compound; space group; system; theory; result
intermetallic Zn2Ni12CuAg; No. 65; biaxial ε_∥ = -0.75%, (001) plane; PBEsol+DMFT; "largest screened d-shell local moment in the paramagnetic phase 0.256 μ_B; largest unscreened (instantaneous) d-shell local moment 1.015 μ_B; mass enhancement m*/m 2.119"
intermetallic Mn2CuGa; No. 123; -; PBEsol+DMFT; "largest screened d-shell local moment in the paramagnetic phase 2.902 μ_B; largest unscreened (instantaneous) d-shell local moment 3.220 μ_B"
NbPtS4; P2/m; -; PBEsol+DMFT; "largest screened d-shell local moment in the paramagnetic phase 0.349 μ_B; largest unscreened (instantaneous) d-shell local moment 1.682 μ_B; mass enhancement m*/m 1.216"
Hf3VN; Pm-3m; on the lattice of Hf3TaN; PBEsol+DMFT; "largest screened d-shell local moment in the paramagnetic phase 1.248 μ_B; largest unscreened (instantaneous) d-shell local moment 2.304 μ_B; mass enhancement m*/m 1.813"
VSn; P6/mmm; -1% biaxial strain in the (10-10) plane; PBEsol+DMFT; "largest screened d-shell local moment in the paramagnetic phase 0.484 μ_B; largest unscreened (instantaneous) d-shell local moment 1.977 μ_B; mass enhancement m*/m 1.539"
manganese ditelluride; No. 166; under biaxial strain of -2.4% in the (0001) plane, other dimensions fixed; PBEsol+DMFT; "largest screened d-shell local moment in the paramagnetic phase 2.927 μ_B; largest unscreened (instantaneous) d-shell local moment 3.197 μ_B"
AuCd-type MoPt; -; -; PBEsol+DMFT; "largest screened d-shell local moment in the paramagnetic phase 0.057 μ_B; largest unscreened (instantaneous) d-shell local moment 1.756 μ_B; mass enhancement m*/m 1.083"
Zr2FeIr2CoAl2; No. 115; +1.5% [001] uniaxial strain, lateral dimensions fixed; PBEsol+DMFT; "largest screened d-shell local moment in the paramagnetic phase 0.636 μ_B; largest unscreened (instantaneous) d-shell local moment 1.714 μ_B; mass enhancement m*/m 1.923"